- niobium oxide dibromide (NbOBr2) (space group P-1, #2), atomically thin sheet, number of layers: 2: HSE12s electron affinity 4.7 eV